Calculated properties

When AlPd₂SnSr (space group P4/nmm) is calculated with r2SCAN meta-GGA, the electrons per atom (filled shells, Pd 4d) is 9.4, the band centre from the Fermi level (filled shells, Pd 4d) is -3.39 eV, the electrons per atom (filled shells, Al 3p) is 2.2, the band centre from the Fermi level (filled shells, Al 3p) is -2.74 eV, the electrons per atom (filled shells, Sn 5s) is 1.5 and the band centre from the Fermi level (filled shells, Sn 5s) is -7.58 eV. When Ce₄NpO₁₀ (space group I4/mmm) is calculated with r2SCAN shifted to the HSE06 gap, the refractive index at long wavelengths is 2.39, the electronic permittivity is 5.73, the refractive index at 589 nm is 2.72, the birefringence at long wavelengths is 0.043, the birefringence at 589 nm is 0.219 and the onset of direct absorption at 1 per μm is 2.06 eV. When AgBiS₂ (space group I4₁/amd) is calculated with r2SCAN meta-GGA, the mean Bader charge (Ag) is 0.47 e, the mean Bader charge (Bi) is 1.37 e and the mean Bader charge (S) is -0.92 e. We ran r2SCAN meta-GGA on Ga₃Sc₂Zn (space group Fmmm) and found that its electrons per atom (filled shells, Ga 4p) is 2.6 and its band centre from the Fermi level (filled shells, Ga 4p) is -3.25 eV. When C13H9ClN2O2S (space group P-1) is calculated with r2SCAN+rVV10, the nearest neighbours (H–N) is 1.02 Å, the nearest neighbours (C–H) is 1.08 Å, the nearest neighbours (C–N) is 1.32 Å, the nearest neighbours (C–C) is 1.38 Å, the nearest neighbours (O–S) is 1.44 Å and the nearest neighbours (C–Cl) is 1.74 Å. When Pr₃Si₂ (space group P4/mbm) is calculated with r2SCAN meta-GGA, the resistivity times mean free path along worst axis is 33.1 ×10⁻¹⁶ Ω m² and the spin polarisation of current is 34 %. When AgSn₅Sr₂ (space group I4mm) is calculated with r2SCAN meta-GGA, the mean Bader charge (Sr) is 1.36 e, the mean Bader charge (Ag) is -0.59 e and the mean Bader charge (Sn) is -0.43 e. When Ir₃Sc₂Si₅ (space group Ibam) is calculated with r2SCAN meta-GGA, the formation energy is -0.93 eV per atom.